{"compound": "CoAl2Cr3S8", "space_group": "R3m, no. 160", "method": "r2SCAN", "mean electron mass [electron masses]": 1.60}